Calculated properties

MACE-MPA-0 (machine-learned potential) run on Rb5CuO2Te (P4/mmm) finished: mean atomic volume = 33.5 Å3/atom
HSE06 run on InAl3P3As (Cm) finished: mean atomic volume = 22.3 Å3/atom